DFT results

Crystal  Space group  System  Method  Remark  Result
clean Mo(110) surface  -  surface Mo atom (bonded to 10 Mo, and to Al of the adsorbate; level with the adsorbate-free surface's top heavy atom; one of 2 alike) beside reacted AlCl3 (split into AlCl (on Mo) and 2 × Cl (on Mo)), θ = 0.89 nm⁻²  r2SCAN+rVV10  other products may be lower  minimum Mo–Mo bond length 2.63 Å; longest Mo–Mo bond length 3.23 Å; length of the Mo-Al bond to the adsorbed species 2.57 Å
cubic BAs  F-43m  La on B's site  r2SCAN  -  Bader charge on La for defect charge state q = +1 1.44 e; Bader charge on La for defect charge state q = 0 1.42 e
amorphous HfO2 with 6.7 OH per nm²  -  reaction O-H* + HfI4 → O-HfI3* + HI at a full inhibitor layer of ethanol (bound by EtOH + OH* → C2H5O* + H2O; 5.9 per nm²), less one molecule per cell,, 1.19 nm² cell  rev-vdW-DF2//r2SCAN+rVV10  not checked against measurements; a lower path may exist; an unconfirmed saddle; one patch of a glass that a learned potential made  TS energy relative to separated reactants 0.87 eV; E$_{a}$ from the adsorbed state 1.55 eV; ΔE$_{TS}$ = E$_{TS}$(with inhibitor) − E$_{TS}$(without inhibitor), best site on each surface 2.60 eV
anatase TiO2 with 1 Al for Ti and 1 Cl for O in 16 formula units  -  lowest arrangement found, stress-free  r2SCAN+rVV10  this method missed its lab check; the rutile cell can't hold a distortion that may lower it; these methods wrongly put other TiO2 phases below rutile  ΔE$_{tot}$ w.r.t. the rutile-type phase 29.6 meV per formula unit
free pair of neutral nitrogen and palladium atoms  -  energies in the center-of-mass system, collision at zero impact parameter, lowest state found  scalar-relativistic PBE0  not checked against measurements  turning-point distance for a collision energy of 1000 eV 0.4306 Å; turning-point distance for a collision energy of 3000 eV 0.2791 Å
(100) surface of Si$_{0.5}$Ge$_{0.5}$ in the 2×1 reconstruction with one Cl at each end of every dimer  -  etch step (*Ge)2SiCl2 + HCl(g) → (*Ge)SiCl3 + *GeH (HCl breaking the Si-Ge back bond; once the site has reacted with 1 Cl2), Si center, neighbors before reaction Cl (2.03 Å), Cl (2.09 Å), Ge (2.37 Å) and Ge (2.43 Å), scission of the 2.37 Å bond, 1.22 nm² cell  HSE06-D3(BJ)//r2SCAN+rVV10  includes the strain of a crowded layer; its k-points omit Γ, so the gap may be too wide; one random arrangement of the alloy  calculated thin-slab bandgap (before the etch step, surface states included) 1.89 eV; slab HOMO energy vs. vacuum before the reaction step -6.58 eV; position of the slab's lowest empty level prior to reaction, with the vacuum level set to zero -4.69 eV
amorphous Al2O3  -  reaction Al-O + CH3OH → Al-OCH3 + H-O of one molecule with one Al-O bond, at one 1.72 Å bond picked for a low product, with the attacked Al bonded to 4 O, and the leaving O to 3 Al at angles of 127° and 148° to the bond  PBE0-D3(BJ) on r2SCAN+rVV10 geometries  a learned potential made the glass; the molecule falls apart with no barrier; the attacked bond doesn't fully break  calculated Γ–Γ gap of the periodic cell in the product configuration 6.50 eV
subsurface interstitial N under the Si-terminated hexagonal MoSi2(10-11) surface  -  1.4 N nm⁻², minimum-energy site for 2.15 Å ≤ depth ≤ 4.3 Å  rev-vdW-DF2  -  N height above the topmost atoms of the clean surface -3.51 Å; closest nitrogen–silicon contact distance 1.74 Å; closest nitrogen–molybdenum contact distance 2.02 Å; Bader charge on N -1.93 e